First-principles data

Compound & Symmetry & Method & Result & measured \\
\hline
Hg4MgS4Se & R3m & DFT-PBEsol & VRH shear modulus G 15.57 GPa; E_VRH 42.83 GPa; C11 85.45 GPa; C12 48.03 GPa; C13 40.74 GPa; C33 86.97 GPa & - \\
marcasite-type NiSe2 & Pnnm & r²SCAN+rVV10 & formation enthalpy -0.28 eV/atom & NiSe2 (Pa-3): formation enthalpy -26 kcal/mol (298 K) \\